Calculated properties

Task: estimate the DFT (PBEsol) result for vanadium substituting for Co in Heusler TiCo2Al (space group Fm-3m) (1 in 16).
Answer: density of states within about 0.4 eV of the Fermi energy 0.668 states/eV per atom, degree of spin polarisation around EF 12.35 %, total magnetic moment per cell 9.418 μB and maximum local spin moment 1.675 μB

Q: What does DFT (PBEsol) give for Ge2 Pt3 Si2 (space group P-1)?
A: The density of states within about 0.4 eV of the Fermi energy is 0.303 states/eV per atom.

Task: estimate the r2SCAN+SOC result for a Nb_Zr center in Hf2 N4 Ti1 Zr1 (space group P4/mmm) (1 in 4).
Answer: density of states within about 0.4 eV of the Fermi energy 0.366 states/eV per atom

Q: What does SOGGA give for an Ag_In (q = 0) center (9-fold site) in gamma-Ag9In4 (52-atom cell)?
A: The density of states within about 0.4 eV of the Fermi energy is 0.201 states/eV per atom.

Q: What does WC give for L12 TiRh3?
A: The density of states within about 0.4 eV of the Fermi energy is 0.909 states/eV per atom.

Task: estimate the HSE06 hybrid DFT result for ZnAl (space group P4/mmm).
Answer: density of states within about 0.4 eV of the Fermi energy 0.291 states/eV per atom

Q: What does SOGGA11 give for an Al_W center (next to 3 S and 3 Te) in S7 Ta2 Te1 W2 (space group P3m1) (1 in 8) (remark: doubtful: the cells may differ in a second way, such as a distortion that only some of them made, so their differences needn't come from the stated change)?
A: The density of states within about 0.4 eV of the Fermi energy is 0.414 states/eV per atom.

Q: What does DFT (PBEsol) give for a Ga_Pt center in Pd3 Pt1 Sr2 (space group R-3m) (1 in 4)?
A: The density of states within about 0.4 eV of the Fermi energy is 0.468 states/eV per atom.